Computed values

HSE06 predicts that CaLaThB3N6 in P-1, No. 2 has a computed band gap of 3.42 eV.

HSE06 gives InAl3P4 in P-43m a computed least direct gap of 2.41 eV.